Crystal  Functional  Result
hexagonal PbI2(0001) [4H polytype] covered by cubic Li2S(111)  r2SCAN+rVV10 with HSE06 band edges  valence band offset (Li2S relative to PbI2) 1.38 eV; conduction band offset (Li2S relative to PbI2) 3.50 eV
cubic CsH(100) covered by tetragonal MgF2(100)  r2SCAN+rVV10 with HSE06 band edges  valence band offset (MgF2 relative to CsH) -4.64 eV; conduction band offset (MgF2 relative to CsH) 1.77 eV
t-ZrO2(001) covered by tetragonal Ba2ZrO4(001)  r2SCAN+rVV10 with HSE06 band edges  valence band offset (Ba2ZrO4 relative to ZrO2) 3.77 eV; conduction band offset (Ba2ZrO4 relative to ZrO2) 2.69 eV
TiO2(101) (I41/amd) covered by rhombohedral InF3(01-12)  r2SCAN+rVV10 with HSE06 band edges  valence band offset (InF3 relative to TiO2) -2.18 eV; conduction band offset (InF3 relative to TiO2) 0.662 eV
orthorhombic SiSe2(110) covered by cubic CaSe(100), coincidence cell 2  r2SCAN+rVV10 with HSE06 band edges  valence band offset (CaSe relative to SiSe2) 1.68 eV; conduction band offset (CaSe relative to SiSe2) 1.87 eV
tetragonal CdGeAs2(110) covered by tetragonal InGaAs2(100) [zincblende (110)]  r2SCAN+rVV10 with HSE06 band edges  valence band offset (InGaAs2 relative to CdGeAs2) 0.0360 eV; conduction band offset (InGaAs2 relative to CdGeAs2) 0.141 eV
orthorhombic SrSnO3(010) covered by cubic KMgF3(100)  r2SCAN+rVV10 with HSE06 band edges  valence band offset (KMgF3 relative to SrSnO3) -3.53 eV; conduction band offset (KMgF3 relative to SrSnO3) 2.70 eV
hexagonal GaN(10-10) covered by cubic KCl(100)  r2SCAN+rVV10 with HSE06 band edges  valence band offset (KCl relative to GaN) -2.31 eV; conduction band offset (KCl relative to GaN) 1.08 eV